Computed values

When the strontium rhodium oxide Sr2RhO5 (space group P212121) is calculated with r²SCAN, the mean atomic volume is 13.4 Å³ per atom.

When Mn22SnB6 (space group Fm-3m) is calculated with r²SCAN, the mean atomic volume is 11.4 Å³ per atom.

When TaSiN3 (space group Pc) is calculated with r²SCAN, the mean atomic volume is 11.7 Å³ per atom.

We ran r²SCAN on the Mg-Ru compound MgRu (space group P4/mmm) (non-spin-polarized) and found that its mean atomic volume is 15.2 Å³ per atom.

We ran r²SCAN on TiMo2S4 (space group C2/m) and found that its mean atomic volume is 16.8 Å³ per atom.

We ran r²SCAN on the strontium silver gallium selenide SrAg3GaSe4 (space group Pnna) and found that its mean atomic volume is 23.7 Å³ per atom.

When ScMoN3 (space group C2/m) is calculated with r²SCAN, the mean atomic volume is 12.8 Å³ per atom.

We ran r²SCAN on the barium hafnium tungsten oxide BaHfWO6 (space group P-1) and found that its mean atomic volume is 16.1 Å³ per atom.